Calculated properties

r2SCAN+rVV10 gives trichloro(cyclopentadienyl)hafnium adsorbed on a full inhibitor layer of aniline (bound by aniline + OH* → C6H6N* + H2O; 4.2 per nm²), less one molecule per cell, on amorphous HfO2 with 6.7 OH per 100 Å² of surface (cell footprint 1.19 nm²) (remark: one patch of a glass that a learned potential made) a shortest distance from the molecule's Cl to the surface's H of 2.50 Å, a height of the precursor's Hf above the undisturbed layer's top heavy atom of 0.1 Å and a net Bader charge of the adsorbed molecule of 0.01 e.
r2SCAN+rVV10 predicts that HfCl4 adsorbed on a full inhibitor layer of (dimethylamino)trimethylsilane (bound by SiMe3(NMe2) → SiC3H9* + C2H6N*; 0.7 per nm²) on dried a-SiO2 with strained, exposed Si sites and 1.4 free OH/nm² (cell footprint 1.45 nm²) (remark: one patch of a glass that a learned potential made; the slab has a lower form) has a shortest distance from the molecule's Cl to the surface's H of 2.42 Å, a shortest distance from the molecule's Hf to the surface's O of 2.29 Å, a height of the precursor's Hf above the undisturbed layer's top heavy atom of -0.7 Å and a net Bader charge of the adsorbed molecule of -0.04 e.
r2SCAN+rVV10 predicts that MoCl5 adsorbed on a full inhibitor layer of trimethoxy(phenyl)silane (bound by SiPh(OMe)3 + H* → SiC8H11O2* + CH4O; 1.8 per nm²) on amorphous Al2O3 with 7.2 OH per 100 Å² of surface (cell footprint 1.11 nm²) (remark: one patch of a glass that a learned potential made; the slab has a lower form) has a shortest distance from the molecule's Cl to the surface's H of 2.54 Å, a shortest distance from the molecule's Mo to an inhibitor's O of 2.26 Å, a height of the precursor's Mo above the undisturbed layer's top heavy atom of 0.4 Å and a net Bader charge of the adsorbed molecule of -0.13 e.
r2SCAN+rVV10 gives HfCl4 adsorbed on a full inhibitor layer of (dimethylamino)trimethylsilane (bound by SiMe3(NMe2) + H* → SiC3H9* + C2H7N; 2.3 per nm²), less one molecule per cell, on hydroxylated rutile SnO2(110), with 4.7 terminal OH and 4.7 bridging OH per nm² (1.29 nm² cell) (remark: sensitive to the slab's thickness) a shortest distance from the molecule's Cl to the surface's H of 2.01 Å, a shortest distance from the molecule's Hf to the surface's O of 2.17 Å, a height of the precursor's Hf above the undisturbed layer's top heavy atom of -0.7 Å and a net Bader charge of the adsorbed molecule of -0.06 e.
r2SCAN+rVV10 gives MoCl5 adsorbed on a full inhibitor layer of (dimethylamino)trimethylsilane (bound by SiMe3(NMe2) + H* → SiC3H9* + C2H7N; 2.7 per nm²) on amorphous MoO3, OH coverage 4.1 nm⁻² (native MoOx model) (cell footprint 1.46 nm²) (remark: a surface atom is drawn up, over an unknown barrier; one patch of a glass that a learned potential made) a shortest distance from the molecule's Cl to the surface's H of 2.12 Å, a shortest distance from the molecule's Mo to the surface's O of 1.81 Å, a height of the precursor's Mo above the undisturbed layer's top heavy atom of 0.3 Å and a net Bader charge of the adsorbed molecule of -0.13 e.
r2SCAN+rVV10 predicts that TiCl4 adsorbed on a full inhibitor layer of acetylacetone (enol) (bound by Hacac + OH* → C5H7O2* + H2O; 2.0 per nm²) on amorphous TiO2 with 4.1 OH per 100 Å² of surface (cell footprint 1.46 nm²) (remark: one patch of a glass that a learned potential made) has a shortest distance from the molecule's Cl to the surface's H of 2.03 Å, a shortest distance from the molecule's Ti to an inhibitor's O of 2.28 Å, a shortest distance from the molecule's Ti to the surface's O of 2.04 Å, a height of the precursor's Ti above the undisturbed layer's top heavy atom of -2.0 Å and a net Bader charge of the adsorbed molecule of -0.16 e.